Crystal	Space group	Case	Method	Remark	Result	measured
rhombohedral KLaSe2	R-3m	-	r²SCAN	-	average volume per atom 32.4 Å3/atom	-
trigonal LaHf2N3	P-3m1	-	r²SCAN	-	net spin moment 0.00 μ_B/atom	-
orthorhombic Sc2HfN3	Immm	neutral vacancy on the N sublattice (VN), under nitrogen-rich conditions	r²SCAN	-	formation energy E_f 4.55 eV	-
orthorhombic HgZn3O4	Pmn2_1	Li-for-Zn substitution (LiZn)	r²SCAN, against HSE06's band edges	-	donor level below the CBM 0.88 eV; trap depth of the deepest defect level, relative to the nearest band edge 0.35 eV; dopant acceptor ionization energy EA − EV 0.35 eV	-
Sr2ReN3	C2/c	(11-1) surface	r²SCAN	-	surface energy per unit area 0.79 J/m²	-
cubic NaAcAu2	Fm-3m	-	r²SCAN	-	net spin moment 0.00 μ_B/atom	-
orthorhombic CsNdCuTe3	Cmcm	(130) surface plane	r²SCAN	-	work function Φ 4.70 eV	-
tetragonal Fe6AlSn	P4/mmm	-	r²SCAN	-	shear modulus 39 GPa; Young's modulus 107 GPa	-
Au3In20CrSe32	Fmm2	-	r²SCAN+rVV10	the magnetic order is undecided	maximum magnetic moment on an individual atom 3.76 μB; magnetization 0.00 T; absolute spin polarisation at the Fermi level 0.00 %; FM stabilisation energy against the most favourable competing order -3 meV per magnetic atom	-
orthorhombic Cu2SiTeSe2	Imm2	neutral vacancy on the Cu sublattice (VCu), under copper-rich conditions	r²SCAN	-	formation energy E_f -0.09 eV	-
ScNiRu	Imma	-	r²SCAN	-	net spin moment 0.00 μ_B/atom	-
rhombohedral Mg4ZnSe5	R3m	-	QSGW with the vertex	-	QP energy gap at the vertex-corrected QSGW level 3.91 eV; vertex-corrected QSGW direct band gap 3.91 eV	-
orthorhombic Sc2SbS	Pnma	-	r²SCAN	-	ρ 4.58 g/cm3; ΔE vs. competing phases -9 meV atom⁻¹; E_coh 5.02 eV atom⁻¹; DOS at EF 0.36 per eV per atom	-
monoclinic OsSbTe	P2_1/c	-	HSE	-	calculated band gap 1.45 eV	-
Mn2Fe5Al	R-3m	-	r²SCAN	-	net spin moment 2.44 μ_B/atom	-
CdI2-type VI2	P-3m1	-	r²SCAN+rVV10	-	E_f -0.85 eV atom⁻¹	formation enthalpy = -263.6 kJ/mol (298 K)
hexagonal Hf3Co2In3	P-62m	-	r²SCAN	-	maximum magnetic moment on an individual atom 1.21 μB; magnetization 0.00 T; absolute spin polarisation at the Fermi level 0.00 %; FM stabilisation energy against the most favourable competing order -78 meV per magnetic atom	-
TaNb4B6	Cmmm	-	r²SCAN	-	surface formation energy of the most favourable termination of the easiest face at the B-rich extreme 2.99 J/m²; Φ (lowest-energy face, lowest-energy termination, B-rich limit) 5.39 eV	-
rhombohedral Ho2NBr2	R-3m	-	r²SCAN+rVV10	-	E_f -2.04 eV atom⁻¹	-
orthorhombic Na2SiO3	Cmc2_1	(100) surface plane	r²SCAN	-	EA (semi-local DFT) 0.17 eV; ionization energy (IE) calculated with a semilocal XC functional 4.81 eV	-
orthorhombic Mg2GaSbN4	Pmn2_1	-	a calculation of effective masses (r²SCAN on HSE06's structure, without spin-orbit coupling)	-	splitting between the top two valence bands at the VBM 0.03 eV	-
orthorhombic NaCo2Si3	Cmcm	-	r²SCAN+rVV10	-	net spin moment 0.00 μ_B/atom	-
monoclinic Mn2TaSe6	C2/m	-	r²SCAN+rVV10	-	exfoliation energy 21.6 meV/Å²	-
Zr2In3	P4/m	-	r²SCAN+rVV10	-	average volume per atom 21.9 Å3/atom	-